beta-Ga2O3 in C2/m, As on O's site, on the O site with 4 Ga neighbours at a mean 2.01 Å, net spin 1 μB at charge +4 and 0 μB at charge +3
functional: HISS
remark: it has rearranged away from the named sites; one charge is never the lowest (negative U); an unsure charge correction; such values missed their lab check
vertical transition energy for radiative electron capture, initial charge state +4: 1.39 eV
vertical photoionisation energy for electron release from charge state +3: 4.77 eV

monoclinic hafnium(IV) oxide, Ir_{i}, net spin 0 μB at charge +1 and 1 μB at charge 0
functional: DD-r2SCAN
remark: one charge is never the lowest (negative U); such values missed their lab check
vertical transition energy for radiative electron capture, initial charge state +1: 0.29 eV
vertical photoionisation energy for electron release from charge state 0: 3.19 eV